Simulation summary

Crystal; Space group; System; Functional; Remark; Result
gaseous RhI(CO)3; -; name: tricarbonyliodorhodium; G0W0@ωB97X-D3(BJ)//ωB97X-D3(BJ); not checked against measurements; "binding energy of occupied level 13 counted down from the HOMO, degenerate levels counted once 20.0 eV; binding energy of occupied level 14 counted down from the HOMO, degenerate levels counted once 20.4 eV; binding energy of occupied level 15 counted down from the HOMO, degenerate levels counted once 36.0 eV"
2H-MoS2; P6_3/mmc; C incorporated on the S sublattice next to C incorporated on the S sublattice, 2H polytype, at the measured lattice, charge 0, D3h symmetry, local vibrational mode: the highest of 5, shared by the defect's C and C; r²SCAN; -; "fraction of the mode's kinetic energy on one of the two C atoms of the defect 0.47; mode kinetic energy fraction on the second of the defect's two C atoms 0.47; fractional contribution to the mode kinetic energy from a Mo neighbour 2.02 Å away from the C of the defect 0.02; inclination to the c axis of the motion of the other atom of the defect's carbon pair 3 degrees"
ordered Hf0.5Zr0.5O2; Pc; Y incorporated on the Hf sublattice next to N incorporated on the O sublattice, polar orthorhombic phase, Hf and Zr in alternate (001) planes, charge 0, on the O site with 2 Zr at 2.04 to 2.16 Å and 1 Hf at 2.13 Å, atom: N with 1 O at 1.54 Å, 2 Zr at 2.14 to 2.15 Å, 1 Y at 2.40 Å and 1 Hf at 2.84 Å, part of the defect; r2SCAN ΔSCF; such values missed their lab check; "ΔE_B(N 1s) relative to N_O (q = -1) 2.42 eV; N 1s initial-state CLS vs. N_O (q = -1) 2.14 eV; final-state relaxation contribution to the N 1s BE shift (reference: N on the O sublattice at charge -1) 0.28 eV"
H2* → 2H* step on Ir(211) precovered with methylcyclopentadienyl (MeCp) at 2.2 per nm²; -; cell cross-section 1.82 nm^2; r2SCAN+rVV10//rev-vdW-DF2; "the same calculation in rev-vdW-DF2 missed its lab check on clean surfaces' barriers; it may split as it lands; the barrier may be too high, as the path starts above the reactants' lowest state; the saddle is mainly another motion than the bond's breaking"; forward barrier E_a,fwd, referenced to the adsorbed reactant 0.43 eV
zinc oxide (ZnO); -; H interstitial next to Cu incorporated on the Zn sublattice, total spin moment of 1 μB in the +1 charge state and 0 μB in the 0 charge state; DD-r2SCAN + one-dimensional multiphonon theory with HSE06 coupling; "other routes probably dominate; depends on where the coupling is taken; such values missed their lab check badly, and real capture can be far faster"; direct multiphonon-emission cross section for valence-band hole capture at 300 K, q = 0 1.5e-21 cm²
Si-O bond cleavage of cluster Si(CH2CH2CF3)(OH)2-OSiH3 (modelling a low-k film or a silane monolayer) by aqueous H3PO4; -; associative pathway, 3 additional explicit waters, etchant concentration 1 mol/L; ωB97M-V/SMD//B3LYP-D4; "this method missed its lab check; a lower path may exist"; "Gibbs free energy barrier at 25 °C (largest rise from the reactants or any preceding minimum) 78.0 kJ/mol; log10(k_Eyring/s⁻¹) per bond at 25 °C with 1 mol/L etchant -0.9; dilute-limit log k at 25 °C (k = second-order Eyring rate constant per bond in M⁻¹ s⁻¹) -0.9"
H-terminated Si(100)-(2×1) (one H per dimer atom); -; "etch step H2O2(g) → H2O (near the surface, with no covalent bond to it) + O (on the site's neighbour Si and a further Si), with the surface's Si-Si and As-Si parted (the first reaction of H2O2 near the Si-Si back bond of (*Si)2(*SiH)SiH; doped with As; As in place of a subsurface Si, two bonds from the site), supercell cross-section 1.18 nm²"; RPBE//r2SCAN+rVV10; "not checked against measurements; a state is metallic, and so sensitive to the k-mesh"; energy of adsorption before reaction (negative = favourable) 0.14 eV
alpha-quartz SiO2; P3_221; C incorporated on the Si sublattice next to C incorporated on the O sublattice, most stable configuration of each charge state; DD-r2SCAN; not checked against measurements; "ΔV_rel (q = +2, E_F = E_V) -29.8 Å^3; relaxation volume of the defect with charge +2, electron chemical potential at the CBM 11.5 Å^3; gradient of formation energy against tensile biaxial strain, (001) plane, charge +2, p-type limit (E_F at VBM) 221 meV/%; minimum ∂E_form/∂ε over orientations, uniaxial tension along [100] with lateral relaxation, charge state +2, Fermi level at E_v 41 meV/%; maximum strain derivative of the defect formation energy over orientations, uniaxial tension along [100], charge state +2, Fermi level at the VBM 168 meV/%"